Computed values

Crystal & System & Theory & Remark & Result \\
\hline
H-Si(100)(2×1) with one Si-H bond on each dimer atom & one impact of a neutral 25 eV Ar atom, incident along the normal, on a line that passes 0.35 Å from H 1.4 Å above the top and 0.28 Å from Si at the top, slab at 0 K & r²SCAN+rVV10 on r²SCAN geometries & not checked against measurements; a longer run might end differently; one trajectory, not a mean & reaction energy for initial slab + free projectile → relaxed slab + outgoing species at rest 2.65 eV \\
fluorinated monoclinic HfO2(-111), with 18.3 F per nm² & one impact of a neutral 50 eV Ar atom, incident along the normal, aimed at a point 0.1 Å from the middle of the widest gap between the top atoms, on a line that passes 1.73 Å from F 1.0 Å above the top and 1.85 Å from F 0.3 Å above the top, slab at 0 K & PBEsol on r²SCAN geometries & not checked against measurements; a longer run might end differently; one trajectory, not a mean; too near zero to tell its sign & reaction energy for initial slab + free projectile → relaxed slab + outgoing species at rest 0.05 eV \\
chlorine-terminated Si₀.₅Ge₀.₅ (100) in the 2×1 reconstruction with singly capped dimer atoms & one impact of a neutral 25 eV Ar atom, incident along the normal, aimed at a point 0.1 Å from the highest atom, which is Cl, on a line that passes 0.10 Å from Cl 2.0 Å above the top and 0.75 Å from Ge at the top, slab at 0 K & PBEsol on r²SCAN geometries & not checked against measurements; one trajectory, not a mean & reaction energy for initial slab + free projectile → relaxed slab + outgoing species at rest 4.96 eV \\
clean Cu(111) & one impact of a neutral 75 eV Ar atom, incident perpendicular to a 0 K slab, targeted 0.1 Å from the uppermost Cu atom, undeflected path passing 0.10 Å from a top Cu atom and 1.36 Å from one 2.1 Å below the top & PBEsol on r²SCAN geometries & not checked against measurements; the pseudopotentials make the closest collision's repulsion too high; a longer run might end differently; one trajectory, not a mean & reaction energy for initial slab + free projectile → relaxed slab + outgoing species at rest 1.75 eV \\
clean W(100) & one impact of a neutral 25 eV He atom, incident along the normal, on a line that passes 0.81 Å from W at the top and 1.67 Å from W 1.5 Å below the top, slab at 0 K & r²SCAN+rVV10 on r²SCAN geometries & not checked against measurements; one trajectory, not a mean; too near zero to tell its sign & reaction energy for initial slab + free projectile → relaxed slab + outgoing species at rest 0.00 eV \\
rearranged form of amorphous SiO2 with F & one impact of a neutral 5 eV F atom, incident along the normal, aimed at a point 0.1 Å from the highest Si atom, on a line that passes 0.89 Å from F 0.8 Å above the top and 0.10 Å from Si 0.4 Å below the top, slab at 0 K & RPBE on r²SCAN geometries & not checked against measurements; one trajectory, not a mean; a learned potential made the glass & lasting energy change (of the relaxed slab holding the F and whatever left it, at rest, over the untouched slab and the free projectile) -1.28 eV \\